When orthorhombic B₄Fe₂Mo [No. 71] is calculated with WC, the density of states within about 0.2 eV of the Fermi level is 0.517 states/eV per atom, the spin polarisation near the Fermi level is -64.79 % and the largest spin moment on one atom is 0.777 μB.
When a trigonal Fe₂Ni(0001) slab [No. 164] (film 12.1 angstroms in thickness) is calculated with GGA-PBEsol, the density of states within about 0.2 eV of the Fermi level is 1.172 states/eV per atom, the spin polarisation near the Fermi level is -72.35 % and the largest spin moment on one atom is 2.961 μB.
We ran GGA-PBE on a slab model of the (101̄0) surface of N₃Sc₂V (parent-cubic {211} orientation, thickness of about 8 Å, with replacement of the outermost scandium by lutetium) and found that its density of states within about 0.2 eV of the Fermi level is 0.361 states/eV per atom, its spin polarisation near the Fermi level is 48.75 % and its largest spin moment on one atom is 0.402 μB.
We ran GGA-PBE on a hexagonal CW(112̄0) slab (film 10.2 angstroms in thickness) and found that its density of states within about 0.2 eV of the Fermi level is 0.370 states/eV per atom.
We ran DFT-LDA on the (100) surface of Fe2GaAs [P21] (4.5 Å film) (remark: doubtful) and found that its density of states within about 0.2 eV of the Fermi level is 1.382 states/eV per atom.
When a slab model of the (001) surface of BFe (roughly 8 angstroms thick) is calculated with revPBE, the density of states within about 0.2 eV of the Fermi level is 0.626 states/eV per atom, the spin polarisation near the Fermi level is -36.87 % and the largest spin moment on one atom is 1.877 μB.
When the (11-20) surface of Ti4Al2CN [P-3m1] (7.6 Å film) is calculated with DFT-LDA, the density of states within about 0.2 eV of the Fermi level is 0.738 states/eV per atom.
We ran GGA-PBE on a rock salt HfN(001) slab [No. 225] (film 6.8 angstroms in thickness) and found that its density of states within about 0.2 eV of the Fermi level is 0.320 states/eV per atom.
When a rhombohedral CoFe₄(0001) slab [No. 166] (film 12.3 angstroms in thickness) is calculated with GGA-PBE (remark: doubtful), the density of states within about 0.2 eV of the Fermi level is 0.848 states/eV per atom and the spin polarisation near the Fermi level is -43.19 %.
We ran GGA-PBE on an orthorhombic CHf₃NZr(010) slab [No. 38] (film 15.1 angstroms in thickness) and found that its density of states within about 0.2 eV of the Fermi level is 0.618 states/eV per atom.
When a trigonal Al₂Mg(0001) slab [No. 164] (film 14.3 angstroms in thickness) is calculated with GGA-PBEsol, the density of states within about 0.2 eV of the Fermi level is 0.402 states/eV per atom.
We ran GGA-PBEsol on an orthorhombic PdS₂(100) slab [No. 61] (film 8.3 angstroms in thickness) and found that its density of states within about 0.2 eV of the Fermi level is 0.271 states/eV per atom.
When Hf2TiSe6 [C2/m] is calculated with DFT-LDA, the density of states within about 0.2 eV of the Fermi level is 0.150 states/eV per atom.
When a slab model of the (001) surface of MnTe₂ (≈8 Å thick, Mn → Cr substitution at the outermost Mn sites) is calculated with DFT-LDA, the density of states within about 0.2 eV of the Fermi level is 0.571 states/eV per atom, the spin polarisation near the Fermi level is 77.31 % and the largest spin moment on one atom is 3.526 μB.
When a tetragonal CMo₂NTa₂(100) slab [No. 119] (film 6.5 angstroms in thickness) is calculated with GGA-PBEsol, the density of states within about 0.2 eV of the Fermi level is 0.763 states/eV per atom.
We ran GGA-PBE on rhombohedral C₂ScV [No. 166] and found that its density of states within about 0.2 eV of the Fermi level is 0.220 states/eV per atom.
When trigonal AsGa₂InSb₂ [No. 156] is calculated with GGA-PBE, the density of states within about 0.2 eV of the Fermi level is 0.070 states/eV per atom.
When a cubic AuLi₃(110) slab [No. 225] (film 6.6 angstroms in thickness) is calculated with GGA-PBEsol, the density of states within about 0.2 eV of the Fermi level is 0.383 states/eV per atom.
When an orthorhombic N₃NbTiZr(010) slab [No. 44] (film 8.9 angstroms in thickness) is calculated with GGA-PBE, the density of states within about 0.2 eV of the Fermi level is 0.503 states/eV per atom.
We ran GGA-PBEsol on the (001) surface of Mn2CoO3 [Immm] (17.8 Å film) and found that its density of states within about 0.2 eV of the Fermi level is 0.645 states/eV per atom, its spin polarisation near the Fermi level is -9.34 % and its largest spin moment on one atom is 3.791 μB.
We ran r²SCAN+rVV10 on tetragonal O₂Ru [No. 136] and found that its density of states within about 0.2 eV of the Fermi level is 0.514 states/eV per atom.
We ran GGA-PBE on hexagonal CoRh [No. 194] and found that its density of states within about 0.2 eV of the Fermi level is 1.379 states/eV per atom, its mean Fermi velocity is 2.903 10⁵ m/s, its spin polarisation near the Fermi level is -28.15 % and its largest spin moment on one atom is 1.929 μB.
When an ultrathin sheet of monoclinic NbS₄W [No. 8] (thickness 1 layer) is calculated with rev-vdW-DF2, the density of states within about 0.2 eV of the Fermi level is 0.485 states/eV per atom.
When rhombohedral ordered PtS₀.₅Te₀.₅ [No. 160] is calculated with DFT-LDA, the density of states within about 0.2 eV of the Fermi level is 0.532 states/eV per atom and the mean Fermi velocity is 6.547 10⁵ m/s.